Calculated properties

1. Cs8TeS in Fm-3m: r2SCAN+rVV10 theoretical electronic band gap 0.00 eV